First-principles data

With r2SCAN, we obtain for Li$_8$SO$_3$ (#221) (remark: doubtful: it includes the strain energy of another functional's geometry) an energy of mixing from Li2S and Li2O in the Fm-3m structure of 121.6 meV/atom.
Calculations on the (11$\bar{2}$0) face of Co$_2$PdNi$_4$ (#160) (6.3 Å slab) with PBEsol yield a calculated band gap of 0.00 eV.